1. low-cristobalite SiO2(101) carrying 4.9 single (Q³) SiOH groups per 100 Å², reaction O-B(OMe)2* + H2O → O-B(OH)(OMe)* + MeOH (co-reactant's ligand exchange; following O-H* + B(OMe)3 → O-B(OMe)2* + MeOH; the grafted B is bonded to one O of the surface), 1.63 nm² supercell: transition-state theory on HSE06-D3(BJ)//r²SCAN+rVV10 with a ωB97M-V cluster correction (remark: r2SCAN+rVV10 missed its lab check on barriers; a higher saddle may lie on the way; the products lie above the transition state) log10 of the rate of crossing the barrier in s⁻¹ (from the gas at 1 Torr, per free site, 100 °C) -2.1, log10 of the rate of crossing the barrier in s⁻¹ (from the gas at 1 Torr, per free site, 200 °C) -1.5, log10 of the rate of crossing the barrier in s⁻¹ (from the gas at 1 Torr, per free site, 300 °C) -1.2, log10 of the rate of crossing the barrier in s⁻¹ (from the gas at 1 Torr, per free site, 400 °C) -0.9, log10 of the rate constant of crossing the barrier in s⁻¹ (from the adsorbed state, 100 °C) -0.2, log10 of the rate constant of crossing the barrier in s⁻¹ (from the adsorbed state, 200 °C) 2.2
2. Ge(111) terminated with one H per outermost Ge atom, etch step (*Ge)3GeBr + HCl(g) → (*Ge)2GeBrCl + *GeH (HCl breaking the Ge-Ge back bond), 1.25 nm² surface cell: transition-state theory on rev-vdW-DF2//r²SCAN+rVV10 (remark: r2SCAN+rVV10 missed its lab check on barriers) log10 of the rate of crossing the barrier in s⁻¹ (from the gas at 1 Torr, per free site, 25 °C) -25.7, log10 of the rate of crossing the barrier in s⁻¹ (from the gas at 1 Torr, per free site, 250 °C) -13.4, log10 of the rate of crossing the barrier in s⁻¹ (from the gas at 1 Torr, per free site, 600 °C) -6.8, log10 of the rate constant of crossing the barrier in s⁻¹ (from the adsorbed state, 25 °C) -19.7, log10 of the rate constant of crossing the barrier in s⁻¹ (from the adsorbed state, 250 °C) -6.2
3. Si(110) with a single hydrogen atom chemisorbed on each first-layer silicon atom, etch step (*Si)(*SiH)2Si• + SF4(g) → (*Si)(*SiH)2SiF + SF3(g) (the dangling bond taking F from SF4), 1.25 nm² surface cell: transition-state theory on HSE06-D3(BJ)//r²SCAN+rVV10 (remark: this method missed its lab check on barriers; semilocal DFT tends to lower or remove radicals' barriers) log10 of the rate of crossing the barrier in s⁻¹ (from the gas at 1 Torr, per free site, 25 °C) -1.6, log10 of the rate of crossing the barrier in s⁻¹ (from the gas at 1 Torr, per free site, 250 °C) -0.1, log10 of the rate of crossing the barrier in s⁻¹ (from the gas at 1 Torr, per free site, 600 °C) 0.9, log10 of the rate constant of crossing the barrier in s⁻¹ (from the adsorbed state, 25 °C) 5.2, log10 of the rate constant of crossing the barrier in s⁻¹ (from the adsorbed state, 250 °C) 8.6, log10 of the rate constant of crossing the barrier in s⁻¹ (from the adsorbed state, 600 °C) 10.4